First-principles data

| formula | symmetry | functional | ε_s |
|---|---|---|---|
| BiCsF7Lu | Cmcm, orthorhombic | DFT-HSE06 | 10.6 |